First-principles data

crystal & case & theory & remark & result \\
\hline
sublimation 1/2 Zn2(C9H18NS2)4(s) → ZnC18H36N2S4(g) (C9H18NS2 has SMILES CCCCN(CCCC)C(=S)[S-]) & molecular crystal, space group P21/c, 4 formula units per primitive cell, an ordered model of a disordered crystal & r2SCAN-D4//rev-vdW-DF2 & the same calculation in rev-vdW-DF2 missed its lab check on differences between like compounds & electronic sublimation energy (no vibrational corrections) 168.7 kJ mol⁻¹; Δ$_{sub}$H at 298 K (approximated by static Δ$_{sub}$E − 2RT) 163.8 kJ mol⁻¹ \\
solid Ga(C3H9As)Cl3 (C3H9As has SMILES C[As](C)C) & molecular crystal, space group P21/m, 2 formula units per primitive cell & rev-vdW-DF2 & this method missed its lab check on differences between like compounds; this functional's sublimation energies depend on the pseudopotentials & electronic sublimation energy (no vibrational corrections) 118.1 kJ mol⁻¹; Δ$_{sub}$H at 298 K 112.7 kJ mol⁻¹; E(unrelaxed isolated molecule) − E(crystal per molecule) 135.5 kJ mol⁻¹; molecular relaxation energy (gas-phase minimum minus isolated molecule at its crystal geometry) -17.3 kJ mol⁻¹ \\
solid Sr(C9H23N3)(C2H12B2N)2 (C9H23N3 has SMILES CN(C)CCN(C)CCN(C)C, C2H12B2N has SMILES [BH3-][N+]([BH3-])(C)C) & molecular crystal, space group P21/c, 4 formula units per primitive cell, hypothetical packing copied from the Ba analogue & PBE0-D4//rev-vdW-DF2 & the same calculation in rev-vdW-DF2 missed its lab check on differences between like compounds & electronic sublimation energy (no vibrational corrections) 124.5 kJ mol⁻¹; Δ$_{sub}$H at 298 K (approximated by static Δ$_{sub}$E − 2RT) 119.5 kJ mol⁻¹; D4 dispersion contribution to the static sublimation energy 118.1 kJ mol⁻¹ \\
solid C4H9F3Ge (SMILES [CH3][Ge]([CH3])([CH3])[C](F)(F)F) & molecular crystal, space group P21/m, 2 formula units per primitive cell, hypothetical packing copied from the Si analogue & r2SCAN-D4//rev-vdW-DF2 & the same calculation in rev-vdW-DF2 missed its lab check on differences between like compounds & electronic sublimation energy (no vibrational corrections) 51.4 kJ mol⁻¹; Δ$_{sub}$H at 298 K 46.0 kJ mol⁻¹; D4 dispersion contribution to the static sublimation energy 27.7 kJ mol⁻¹ \\
bulk solid TiBr$_{4}$ & molecular crystal, space group Pa-3, 8 formula units per primitive cell & r2SCAN+rVV10//rev-vdW-DF2 & the same calculation in rev-vdW-DF2 missed its lab check on differences between like compounds & electronic sublimation energy (no vibrational corrections) 62.9 kJ mol⁻¹; Δ$_{sub}$H at 298 K 58.0 kJ mol⁻¹ \\
solid Co(C15H26P)(CO) (C15H26P has SMILES CCP(CC)CC[c-]1c(C)c(C)c(C)c1C) & molecular crystal, space group P212121, 4 formula units per primitive cell & PBE0-D4//rev-vdW-DF2 & the same calculation in rev-vdW-DF2 missed its lab check on differences between like compounds & electronic sublimation energy (no vibrational corrections) 100.6 kJ mol⁻¹; Δ$_{sub}$H at 298 K (approximated by static Δ$_{sub}$E − 2RT) 95.6 kJ mol⁻¹; D4 dispersion contribution to the static sublimation energy 111.9 kJ mol⁻¹ \\
sublimation 1/2 Zn2(C8H18NO)2(Et)2(s) → ZnC10H23NO(g) (C8H18NO has SMILES CC(CC(C)(C)[O-])N(C)C) & molecular crystal, space group P-1, 1 formula unit per primitive cell & rev-vdW-DF2 & this method missed its lab check on differences between like compounds; this functional's sublimation energies depend on the pseudopotentials & electronic sublimation energy (no vibrational corrections) 149.0 kJ mol⁻¹; Δ$_{sub}$H at 298 K 145.3 kJ mol⁻¹ \\
sublimation Sn(Me)3(OH)(s) → Sn(Me)3(OH)(g) & chain structure, space group P21, an ordered model of a disordered crystal & PBE0-D4//rev-vdW-DF2 & the same calculation in rev-vdW-DF2 missed its lab check on differences between like compounds & electronic sublimation energy (no vibrational corrections) 92.6 kJ mol⁻¹; Δ$_{sub}$H at 298 K 84.7 kJ mol⁻¹; D4 dispersion contribution to the static sublimation energy 61.2 kJ mol⁻¹ \\
the sublimation 1/2 Zn2(C7H14NS2)4(s) → ZnC14H28N2S4(g) (C7H14NS2 has SMILES CCCCCCNC(=S)[S-]) & molecular crystal, space group P-1, 1 formula unit per primitive cell & PBE0-D4//rev-vdW-DF2 & the same calculation in rev-vdW-DF2 missed its lab check on differences between like compounds & electronic sublimation energy (no vibrational corrections) 204.4 kJ mol⁻¹; Δ$_{sub}$H at 298 K (approximated by static Δ$_{sub}$E − 2RT) 199.5 kJ mol⁻¹ \\
solid Cr(CH2SiMe3)4 (CH2SiMe3 has SMILES C[Si](C)(C)[CH2-]) & molecular crystal, space group C2/c, 2 formula units per primitive cell, an ordered model of a disordered crystal & PBE0-D4//rev-vdW-DF2 & the same calculation in rev-vdW-DF2 missed its lab check on differences between like compounds & electronic sublimation energy (no vibrational corrections) 94.5 kJ mol⁻¹; Δ$_{sub}$H at 298 K (approximated by static Δ$_{sub}$E − 2RT) 89.6 kJ mol⁻¹; D4 dispersion contribution to the static sublimation energy 138.7 kJ mol⁻¹ \\
solid Ta(iPr-famd)(NMe2)3(N3) & molecular crystal, space group P212121, 4 formula units per primitive cell & PBE0-D4//rev-vdW-DF2 & the same calculation in rev-vdW-DF2 missed its lab check on differences between like compounds & electronic sublimation energy (no vibrational corrections) 105.8 kJ mol⁻¹; Δ$_{sub}$H at 298 K (approximated by static Δ$_{sub}$E − 2RT) 100.8 kJ mol⁻¹; D4 dispersion contribution to the static sublimation energy 112.2 kJ mol⁻¹ \\
sublimation Ir2(cod)2(OEt)2(s) → Ir2(cod)2(OEt)2(g) & molecular crystal, space group P2/c, 2 formula units per primitive cell & r2SCAN+rVV10//rev-vdW-DF2 & the same calculation in rev-vdW-DF2 missed its lab check on differences between like compounds & electronic sublimation energy (no vibrational corrections) 159.9 kJ mol⁻¹; Δ$_{sub}$H at 298 K (approximated by static Δ$_{sub}$E − 2RT) 155.0 kJ mol⁻¹ \\
solid Ru(C9H15O2)3 (C9H15O2 has SMILES CCCCC(C(C)=O)=C(C)[O-]) & molecular crystal, space group P-1, 2 formula units per primitive cell, hypothetical packing copied from the Co analogue & r2SCAN+rVV10//rev-vdW-DF2 & the same calculation in rev-vdW-DF2 missed its lab check on differences between like compounds & electronic sublimation energy (no vibrational corrections) 212.1 kJ mol⁻¹; Δ$_{sub}$H at 298 K (approximated by static Δ$_{sub}$E − 2RT) 207.1 kJ mol⁻¹ \\
solid Al(C7H9O2)3 (C7H9O2 has SMILES CC(=O)C1=C([O-])CCC1) & molecular crystal, space group P21/c, 4 formula units per primitive cell & r2SCAN+rVV10//rev-vdW-DF2 & the same calculation in rev-vdW-DF2 missed its lab check on differences between like compounds & electronic sublimation energy (no vibrational corrections) 196.0 kJ mol⁻¹; Δ$_{sub}$H at 298 K (approximated by static Δ$_{sub}$E − 2RT) 191.0 kJ mol⁻¹ \\
the sublimation 1/2 Cu2(C9H19N2O)2(s) → CuC9H19N2O(g) (C9H19N2O has SMILES CCOC(=NC(C)C)[N-]C(C)C) & molecular crystal, space group P21/c, 2 formula units per primitive cell & rev-vdW-DF2 & this method missed its lab check on differences between like compounds; this functional's sublimation energies depend on the pseudopotentials & electronic sublimation energy (no vibrational corrections) 303.6 kJ mol⁻¹; Δ$_{sub}$H at 298 K 296.8 kJ mol⁻¹ \\
sublimation Li8(OtBu)8(s) → Li8(OtBu)8(g) & molecular crystal, space group I-4, 1 formula unit per primitive cell & r2SCAN-D4//rev-vdW-DF2 & the same calculation in rev-vdW-DF2 missed its lab check on differences between like compounds; the crystal's structure is less sure, from a coarse mesh & electronic sublimation energy (no vibrational corrections) 151.1 kJ mol⁻¹; Δ$_{sub}$H at 298 K 148.3 kJ mol⁻¹; D4 dispersion contribution to the static sublimation energy 109.6 kJ mol⁻¹ \\